Li3CuAgO4 (space group Cm)
functional: AM05
energy of formation: -1.16 eV per atom

CuSiP2 (space group I-42d)
functional: PET-OMAD-S (machine-learned potential)
energy of formation: -0.15 eV per atom

MoSi2-type Au2Al (space group I4/mmm)
functional: DFT (LDA)
remark: doubtful: it includes the strain energy of another functional's geometry
energy of formation: -0.37 eV per atom
measured: Au2Al (γ): formation enthalpy -104.7 kJ/mol

Cd4ZnSe5 (space group R3m)
functional: optPBE-vdW
remark: doubtful: it includes the strain energy of another functional's geometry
energy of formation: -0.61 eV per atom

MgGeSbAs (space group I2_12_12_1)
functional: PET-OMAD-S (machine-learned potential)
energy of formation: -0.12 eV per atom

Ta3GaN (space group Cmcm)
functional: r2SCAN-L
energy of formation: -0.66 eV per atom

NbMoCo4 (space group P-3m1)
functional: SevenNet-0 (machine-learned potential)
energy of formation: -0.12 eV per atom

L12 PuPd3 (space group Pm-3m)
functional: vdW-DF-cx
remark: doubtful: it includes the strain energy of another functional's geometry
energy of formation: -0.14 eV per atom

MgHgI2 (space group P63/mmc)
functional: DFT-r2SCAN
energy of formation: -0.96 eV per atom

RhPdZnAl (space group P4mm)
functional: PET-MAD-S 1.6 (machine-learned potential)
energy of formation: -0.83 eV per atom

Ti2Cr2Al7Ga5 (space group I-42m)
functional: DFT-PBEsol
energy of formation: -0.28 eV per atom

V2CoNi2Si4 (space group I4mm)
functional: DFT-HSE06
remark: doubtful: it includes the strain energy of another functional's geometry
energy of formation: -0.13 eV per atom